Computed values

| Formula | Space group | System | Theory | Remark | ⁶⁹Ga isotropic hyperfine coupling [MHz] | Anisotropic part (A∥ − a_iso)/2 of the ⁶⁹Ga hyperfine interaction [MHz] |
|---|---|---|---|---|---|---|
| wurtzite GaN | P63mc | interstitial Ti, charge +1, spin 3/2, about C3v symmetry, nucleus: Ga with 4 N at 1.92 to 1.95 Å, 4.08 Å from the atom with the most spin, mean of 3 alike | DD-PBE0 on HSE06 geometries | the ground state is unsure; the isotropic part lacks core polarization | -7.26 | -0.59 |